Calculated properties

We ran GGA-PBEsol on CaGa2SnO6 [R-3] and found that its static relative permittivity is 11.
We ran GGA-PBEsol on CsCaAt3 [Cmcm] and found that its static relative permittivity is 8.